DFT results

Ga1 N1 in No. 187 by rev-vdW-DF2 -> E$_{f}$ -0.2 eV per atom [observed: Ga1 N1 (P63mc): formation enthalpy = -37.7 kcal/mol (standard heat of formation extracted from N2 equilibrium pressure curve, equilibrium N2 pressure)]
Sc3 Si3 V2 in No. 193 by PBE -> E$_{f}$ -0.7 eV per atom